Calculated properties

Task: estimate the B3PW91 result for a neutral Se vacancy (site 3 of 4) in HgZnSe2 in P1 (32-atom cell).
Answer: theoretical width of the largest electronic gap close to EF 1.925 eV and theoretical E_LUMO − E_HOMO 1.925 eV

Task: estimate the TM result for the (001) surface of Mg3PdAu in Cmcm (9.4 Å film).
Answer: theoretical E_gap 0.00 eV

Q: What does SOGGA11 give for Co substituting for Ni in TiNiP in Pnma (1 in 8) (remark: doubtful: it includes the strain energy of another functional's geometry)?
A: The energy of substitution is -0.23 eV.

Task: estimate the optB88-vdW result for the V_Ir× defect in monoclinic La4IrPdTe2 in P2/m, monoclinic (32-atom cell, from the pure elements) (remark: doubtful: it includes the strain energy of another functional's geometry).
Answer: E_form 1.98 eV

Q: What does LDA+SOC give for a (0001)-oriented slab of HfTa2Nb2 (about 10 Å thick (on the ordered crystal's own axes), with Ti for the outermost Ta)?
A: The magnetic moment per atom is 0.00 μ_B/atom.

Q: What does r²SCAN give for Bi substituting for Si in MgAg2SiS4 in I-42m (1 in 4)?
A: The energy of substitution is 2.67 eV.

Task: estimate the r²SCAN+D3(BJ) result for monoclinic VPtSe4 in C2/m, monoclinic.
Answer: maximum atom-resolved spin moment 1.292 μ_B

Task: estimate the HSE06 result for cinnabar-type mercury telluride.
Answer: theoretical width of the largest electronic gap close to EF 1.449 eV and theoretical E_LUMO − E_HOMO 1.449 eV
In experiments on HgTe (zincblende, F-43m), the band gap is 0.0 eV (298 K, zero-gap, direct).

Task: estimate the r²SCAN+rVV10 result for the fluorite-type AuGa2 (111) surface (3.5 Å film).
Answer: density of states within about 0.2 eV of the Fermi energy 0.355 states/eV per atom

Q: What does optB88-vdW give for a neutral Si vacancy in Sc2AlSi2 in Immm (40-atom cell, from the pure elements) (remark: doubtful: it includes the strain energy of another functional's geometry)?
A: The E_form is 1.67 eV.

Task: estimate the r²SCAN+rVV10 result for the In_Ga defect (site 2 of 5) in monoclinic Ga5Al3N8 in Pm, monoclinic (20% In).
Answer: theoretical width of the largest electronic gap close to EF 2.267 eV and theoretical E_LUMO − E_HOMO 2.267 eV

Task: estimate the r²SCAN result for the V_Sr× defect in orthorhombic SrAl2S4 (strontium thioaluminate) in Cccm, orthorhombic (28-atom cell).
Answer: total spin magnetic moment of the cell 2 μ_B and maximum atom-resolved spin moment 0.488 μ_B

Task: estimate the LDA result for the hexagonal In3AlO6 (11-20) surface in P-6m2, hexagonal (6.8 Å film).
Answer: conduction band minimum below the vacuum level 5.32 eV

Q: What does GGA-PBEsol give for the (100) surface of MgY4In3 in I4/mmm (7.9 Å film)?
A: The E_surf is 1.07 J m⁻².

Q: What does r²SCAN+D3(BJ) give for the As_Bi defect (site 1 of 2) in orthorhombic Ca2Bi2O7 in Imma, orthorhombic (1 in 8)?
A: The energy of substitution is -1.22 eV.

Task: estimate the HISS result for the monoclinic YScO4 (010) surface in Cm, monoclinic (8.9 Å film).
Answer: conduction band minimum below the vacuum level 1.06 eV